Ti6C2NO3 (C2/m), neutral Ti vacancy (site 2 of 2), 36-atom cell by r2SCAN meta-GGA → average outward relaxation of the first-neighbor shell around the defect 0.079 Å, largest displacement of a host atom 0.145 Å